Task: estimate the r2SCAN+rVV10 result for CaAu₃Ga₄ [P4/mmm].
Answer: computed band gap 0.0 eV

Task: estimate the hybrid DFT (HSE06) result for KAs3O6 [I-4].
Answer: computed band gap 5.5 eV

Q: What does hybrid DFT (HSE06) give for Cs₇Zn₁₂InSe₁₆ [Cm]?
A: The computed band gap is 3.3 eV.

Q: What does hybrid DFT (HSE06) give for HgBe₂Te₃ [I4̄m2]?
A: The computed band gap is 1.9 eV.

Task: estimate the r2SCANh result for CuMg₂₂InMo₈N₃₂ [Cm].
Answer: computed band gap 2.2 eV

Q: What does hybrid DFT (HSE06) give for BiGaF8 [C2/m]?
A: The computed band gap is 4.8 eV.

Task: estimate the DFT (r2SCAN) result for Hf₂TlB₃ [P6̄m2].
Answer: computed band gap 0.0 eV

Task: estimate the an optimally tuned hybrid with spin-orbit coupling result for NaLiMgSiTe₄ [Pc].
Answer: computed band gap 3.1 eV